| Crystal | Case | Functional | Remark | log10 of the rate constant of the forward reaction in s⁻¹ at 200 °C | log10 of the rate constant of the forward reaction in s⁻¹ at 300 °C | log10 of the rate constant of the forward reaction in s⁻¹ at 400 °C |
|---|---|---|---|---|---|---|
| reaction Rh(acac)(CO)2* → Rh(CO)2* + acac* on Rh(211) precovered with 1.7 acac per nm² | 1.78 nm² cell, acac: acetylacetonate | harmonic transition-state theory on RPBE//rev-vdW-DF2 | may be too fast, as any rise to the separated fragments isn't counted | -7.3 | -3.9 | -1.6 |